a-Si:H (10% H, H12Si108 cell), reaction Si-H + NH3 → Si-NH2 + H2 of one molecule with one Si-H bond, lowest value found among bonds of this type by PBE0-D3(BJ) on r²SCAN+rVV10 geometries (remark: barely checked against measurements; a learned potential made the glass; some cells of the glass have a lower form; probably about 0.2 eV too low, to judge by coupled cluster on molecules) => transition-state energy relative to the gas-phase molecule and pristine glass 0.54 eV
β-Si3N4(0001) bearing 6.0 NH2 groups and 6.0 NH groups per nm², reaction N-H* + Co(iPr-amd)2 → N-Co(iPr-amd)* + HiPr-amd (first ligand exchange; iPr-amd = N,N'-diisopropylacetamidinato), 1.50 nm² surface cell by ωB97M-V//r²SCAN+rVV10 (remark: r2SCAN+rVV10 missed its lab check on barriers; a higher saddle may lie on the way; a structure isn't fully relaxed) => ΔE_TS with reactants at infinite separation as reference -0.55 eV
α-cristobalite SiO2(101) at a surface fluorine density of 4.9 nm⁻², etch step (*O)2SiF2 + Cl(g) → (*O)SiClF2 + *O• (Cl• breaking the Si-O back bond, from the Si side; once the site has reacted with 1 HF), 1.63 nm² surface cell by rev-vdW-DF2//r²SCAN+rVV10 (remark: r2SCAN+rVV10 missed its lab check on barriers; semilocal DFT tends to lower or remove radicals' barriers; without the halogen atom's spin-orbit coupling) => saddle-point energy relative to the separated reactants 1.05 eV
hydrogenated amorphous silicon carbide (a-SiC:H, 42 at.% H, Si40C44H60 cell), reaction Si-H + HBr → Si-Br + H2 of one molecule with one Si-H bond, lowest value found among bonds of this type by r²SCAN on r²SCAN+rVV10 geometries (remark: barely checked against measurements; the glass is a bond-switching model; probably about 0.2 eV too low, to judge by coupled cluster on molecules) => transition-state energy relative to the gas-phase molecule and pristine glass 0.78 eV
organosilicate glass (SiCOH) with CH3/Si = 1/3 (Si30C10O55H30 model), reaction Si-O + CH3OH → Si-OCH3 + H-O of one molecule with one Si-O bond, one typical bond, r = 1.6 Å, θ(Si–O–Si) = 147°, nearest neighbors of attacked Si: 4 O, of leaving O: 2 Si by PBE0-D3(BJ) on r²SCAN+rVV10 geometries (remark: barely checked against measurements; the glass is a bond-switching model; probably about 0.2 eV too low, to judge by coupled cluster on molecules; leaves out any barrier to the bond's final parting) => transition-state energy relative to the gas-phase molecule and pristine glass 1.81 eV, reaction barrier measured from the molecule's most stable state beside the bond 2.09 eV
amorphous Si2N2O with 1.7 NH2, 3.4 OH and 3.4 NH per nm², etch step (*O)SiF3 + HF(g) + HF(g) → *OH + HF(g) + SiF4(g) (HF breaking the last Si-O back bond, with a second HF as the proton's relay; once the site has reacted with 2 HF; the site also has a dative bond to *NH2), at the Si that starts bonded to F at 1.64, F at 1.64, F at 1.67, N at 1.75 and O at 1.77 Å, whose 1.77 Å bond breaks, 1.18 nm² cell by RPBE//r²SCAN+rVV10 (remark: r2SCAN+rVV10 missed its lab check on barriers; a higher saddle may lie on the way; its edge-sharing tetrahedra may be unusually reactive; one patch of a glass that a learned potential made; one site of one small amorphous model; the reference surface relaxed to a lower form; the relay never takes the proton; the surface is metastable, as it has a lower form) => saddle-point energy relative to the separated-reactant asymptote 1.20 eV
Si28B6P4O75 glass (a borophosphosilicate with Si, B and P in the atomic proportions 14:3:2), reaction P=O + H2 → P(H)-OH of one molecule with one P=O bond, at a 1.45 Å bond chosen as representative, where the P under attack has four O neighbors at 1.45, 1.56, 1.56 and 1.58 Å and the O of the double bond is bonded to 1 P by PBE0-D3(BJ) on r²SCAN+rVV10 geometries (remark: barely checked against measurements; the glass is a bond-switching model; probably about 0.2 eV too low, to judge by coupled cluster on molecules) => transition-state energy relative to the gas-phase molecule and pristine glass 2.10 eV, reaction barrier measured from the molecule's most stable state beside the bond 1.84 eV